Calculated properties

MoO2Cl2* → MoO2Cl* + Cl* on Mo(321) precovered with 12.6 NH/nm², 1.11 nm² cell by harmonic transition-state theory on rev-vdW-DF2 (remark: this method missed its lab check on clean surfaces' barriers; the saddle has no imaginary mode on a rigid slab; may be too fast, as any rise to the separated fragments isn't counted) => log10 of the unblocked reaction probability per gas-surface encounter at 300 °C (no blocking by the layer) 0.0
decomposition of AlH(CH3)2* to AlH(CH3)* + CH3* on F-covered Al/Ir-terminated IrAl(110) at 9.8 F/nm², 1.02 nm² cell by rev-vdW-DF2 (remark: this method missed its lab check on clean surfaces' barriers; the surface itself rearranges; the layer rearranges into a higher form than its reference, and a lower one may exist; an adsorbed state may be short-lived; it may split as it lands; the layer has a lower arrangement that the search missed; the saddle has no imaginary mode on a rigid slab; the search may have missed a lower arrangement of the layer; may include a further rebuilding of the surface) => energy barrier for the surface reaction from the adsorbed initial state 0.20 eV
ferroelectric orthorhombic HfO2, substitutional C impurity at the O site, charge +1, at a 4-fold site of O, C1 symmetry by PBEsol at r2SCAN's lattice => bond length r(C–O) in the defect centre 1.440 angstrom
monoclinic ZrO2 (P2_1/c), substitutional Nb impurity at the Zr site next to a substitutional Y impurity at the Zr site, charge +1, spin 1/2, about C1 symmetry, nucleus: Y with 7 O at 2.18 to 2.36 Å, part of the defect, 2.36 Å from the atom with the most spin by PBEsol on HSE06 geometries (remark: the isotropic part lacks core polarization) => ⁸⁹Y isotropic hyperfine coupling constant 2.58 MHz, ⁸⁹Y uniaxial hyperfine constant (A∥ − a_iso)/2 0.05 MHz
adsorbate-free Rh(111), C atom (in C2H5; bonded to 2 H and C, and to Rh of the surface; one of 2 alike) of the adsorbed product of the step ZnEt* → Zn* + Et* (earlier: ZnEt2 dissociates at its bond to Et), coverage 1.01 per nm² by RPBE ΔSCF on r2SCAN+rVV10 geometries (remark: its lab check passed, but had no case like this; the product may have lower forms) => C 1s core-level binding energy relative to EF (calibrated against one experimental peak) 283.08 eV
N_O point defect close to the interface of amorphous Al2O3 on amorphous InGaZnO4, 0.4 Å into the amorphous Al2O3 from interface 2, at a site bonded to 2 Al + 2 In by hybrid DFT (HSE06) (remark: one site in one model; this method missed its lab check) => isotropic HFCC (14N) of the atom with the largest spin population, charge state +3 18.7 MHz
SiH2I2 adsorbate on a clean AlN(10-10) substrate, coverage 1.08 per nm², reacted: split into SiH2I (on Al and N) and I (on Al), 1 I-Si bond opened by r2SCAN+rVV10 (remark: not checked against measurements; other products may be lower) => reactive chemisorption energy, gas-phase reference (negative = exothermic) -3.90 eV
single ruthenium adatom at the Si-substituted A step (square microfacet) of Ru(0001), Si in every third edge site by transition-state theory on PBEsol (remark: the same calculation in r2SCAN+rVV10 missed its lab check on barriers; functionals disagree on its spin; the added element's arrangement is assumed) => Γ_edge per path for hops along the step foot at 25 °C 9.7e-10 s⁻¹, Γ_edge per path for hops along the step foot at 100 °C 2.4e-05 s⁻¹, Γ_edge per path for hops along the step foot at 250 °C 2.4 s⁻¹, Γ_edge per path for hops along the step foot at 400 °C 1400 s⁻¹
aqueous oxidation of the Si-Si bond of SiF3-SiH2PH2 (a cluster model of phosphorus-doped silicon) by H2O2, 3 further explicit waters, etchant at 1 mol/L, multistep oxidation by ωB97M-V/C-PCM//B3LYP-D4 (remark: this method missed its lab check; the change with temperature is unreliable) => common logarithm of the transition-state theory (TST) rate per bond per second in 1 molar etchant at 80 °C 1.4
elementary step CCH2CHCCCHCHC* + * → CH2CHCCCHCHC* + C* on Ir(100) by optB88-vdW//rev-vdW-DF2 (remark: the same calculation in rev-vdW-DF2 missed its lab check) => energy barrier for the surface reaction from the adsorbed initial state 1.68 eV
Pd substituting for one Ir atom at a depth of 0.8 Å in Si-terminated IrSi(011), axes b < a < c by RPBE on rescaled rev-vdW-DF2 geometries (remark: the same calculation in rev-vdW-DF2 missed its lab check on pure metals) => substitution energy of Pd for Ir relative to bulk Pd and bulk Ir -0.27 eV, segregation energy relative to the equivalent site 3.5 Å below the surface (negative if this site is favored) -0.20 eV
cubic Si (Fd-3m), molybdenum interstitial at the 90° Shockley partial, Burgers vector 1/6⟨112⟩, line along ⟨110⟩, glide plane (111), core structure: glide set, with the single-period reconstruction, one defect per 15.4 Å of line by DFT (r2SCAN) (remark: not checked against measurements) => bulk defect level (+1/0) above Ev 0.08 eV
P21/c monoclinic phase of ZrO2 with La dopants at 6.25% of cation sites and charge-neutralizing O vacancies at 1.56% of sites, clamped to the polar phase's (001) plane at +2% biaxial strain, in its own lowest orientation, one quasi-random Zr30La2O63 cell by HSE06 on r2SCAN+rVV10 geometries (remark: not checked against measurements) => highest occupied level relative to that of the polar Pca2_1 film, aligned at the anions 0.05 eV, lowest unoccupied level relative to that of the polar Pca21 film, aligned at the anions 0.17 eV
added fluorine atom in amorphous Ta50C25N25, in one cell, at the most stable site, with nearby atoms Ta 2.08, Ta 2.14, Ta 2.50, Ta 2.65 Å away, without zero-point energy by PBEsol on rescaled r2SCAN geometries (remark: not checked against measurements; a learned potential made the glass) => dissolution energy per atom from gaseous F2 at the most stable site -3.20 eV
hydroxylated hexagonal La2O3(0001) at a coverage of 10.0 OH per nm², reaction OH* + aniline → NHPh* + H2O (surface group's replacement), 1.20 nm² cell by ωB97M-V//r2SCAN+rVV10 (remark: not checked against measurements; the product isn't quite the equation's) => reaction energy ΔE, separated reactants → separated products 0.72 eV, E_rxn with the gaseous product still adsorbed, relative to the separated reactants 0.02 eV, energy needed to release the adsorbed product into the gas phase 0.70 eV
cubic Y2O3, Y vacancy defect, on the Y site with 6 O neighbours at a mean 2.28 Å, net spin 3 μB at charge +2 and 2 μB at charge +1 by DD-r2SCAN (remark: the spin is unsure; the host also self-traps holes; such values missed their lab check) => vertical photoluminescence energy for hole capture at charge +1 0.16 eV, vertical optical ionization energy, hole to the valence band, initial charge state +2 2.89 eV
hydroxylated (0001) surface of wurtzite ZnO with 5.6 bridging OH groups per nm², surface Zn atom (bonded to 3 O, and to O of the adsorbate; 1.3 Å below the adsorbate-free surface's top heavy atom) beside the adsorbed product of the step O-SnMe3* + H2O → O-SnMe2(OH)* + CH4 (earlier: SnMe4 binds at O-H and loses Me as CH4), coverage 0.92 per nm² by r2SCAN on r2SCAN+rVV10 geometries (remark: the slab has an unscreened polarization field; the product may have lower forms) => Bader atomic charge q(Zn) in the electronic ground state 1.28 e, final-state Bader charge of Zn, including the core-hole charge 1.87 e
bare cubic TaN(100), distorted, surface Ta atom (bonded to 5 N, and to Cl of the adsorbate; 0.5 Å below the adsorbate-free surface's top heavy atom; one of 3 alike) beside reacted PCl3 (split into P (on N and Ta) and 3 × Cl (on Ta)), coverage 0.65 per nm² by PBEsol ΔSCF on r2SCAN+rVV10 geometries (remark: its lab check passed, but had no case like this; the thin slab distorts; the surface is metastable, as it has a lower form; the slab is probably too thin, so it may be 0.4 eV off; other products may be lower) => Ta 4f7/2 binding energy shift relative to the substrate peak 0.04 eV
one S atom on free-standing monolayer 1H-WS2 with one S vacancy in the upper face by RPBE-D3(0) on r2SCAN+rVV10 geometries (remark: r2SCAN+rVV10 missed the one such barrier measured; bonds of the sheet break open; the guest pulls one of the sheet's atoms from its place; the atom probably desorbs more easily than it passes; changing places with one of the sheet's atoms may be far easier; partly strain, at r2SCAN+rVV10's lattice constant) => permeation barrier from above, referenced to the landing site 7.10 eV, below-to-above crossing barrier from the landing site 3.29 eV
zinc-blende Si0.5Ge0.5, substitutional B impurity at the Ge site next to a substitutional P impurity at the Si site, an ordered alloy, charge 0, C3v symmetry, local vibrational mode: the highest of 5, 2-fold degenerate by RPBE at r2SCAN's lattice => harmonic mode frequency ω (64-site supercell, Brillouin zone sampled at one point) 602 cm^-1
amorphous InGaZnO4 quenched at 270 K/ps, Ga atom (bonded to 5 O; to 4 O without the defect; 3.47 Å from the defect) at interstitial H (charge +1; as a hydroxyl; nearest metals Ga at 2.4 Å, Zn at 2.5 Å, Ga at 3.2 Å, Ga at 3.3 Å and In at 3.4 Å) by LAK on r2SCAN geometries (remark: such values missed their lab check; a learned potential made the glass) => C_Q(⁷¹Ga) -6.2 MHz
amorphous SiO2 with 4.1 OH per nm², reaction O-H* + O-SnI3* → (O)2SnI2* + HI (later ligand exchange; following O-H* + SnI4 → O-SnI3* + HI; the grafted Sn is bonded to one O of the surface), 1.45 nm² cell by HSE06-D3(BJ)//r2SCAN+rVV10 with a ωB97M-V cluster correction (remark: r2SCAN+rVV10 missed its lab check on barriers; one patch of a glass that a learned potential made) => Ea 1.67 eV, reverse barrier height measured from the adsorbed product state 0.60 eV
AlH(CH3)2(g) + HN(CH3)2(g) → AlH(N(CH3)2)(CH3)(g) + CH4(g) by ωB97M-V//ωB97X-D3(BJ) => enthalpy of reaction at 298 K -101.1 kJ mol⁻¹, reaction free energy ΔG at 100 °C and 1 bar -86.6 kJ mol⁻¹, reaction free energy ΔG at 200 °C and 1 bar -83.0 kJ mol⁻¹, reaction free energy ΔG at 300 °C and 1 bar -79.3 kJ mol⁻¹, reaction free energy ΔG at 400 °C and 1 bar -75.7 kJ mol⁻¹
amorphous indium gallium zinc oxide with an atomic ratio of In:Ga:Zn = 4:1:1, In atom (bonded to 6 O; 2.68 Å from the defect) at interstitial H (charge +1; as a hydroxyl; nearest metals In at 2.5 Å, In at 2.6 Å, In at 2.6 Å, In at 2.7 Å and Ga at 2.8 Å) by HSE06 on r2SCAN geometries (remark: such values missed their lab check, which had only other elements; a learned potential made the glass) => C_Q(¹¹⁵In) -112 MHz